Cu2GeS2Te [No. 44]; r²SCAN; cell volume per atom: 20.9 Å³/atom
BHf5N4 [No. 63]; r²SCAN; cell volume per atom: 11.8 Å³/atom